First-principles data

Compound, Space group, Functional, Remark, Energy of mixing from PbO2 and MoO2 in the P42/mnm structure [meV/atom]
MoPb3O8, Immm, PBEsol, doubtful: the cell and its end members may not have kept one structure, -114.8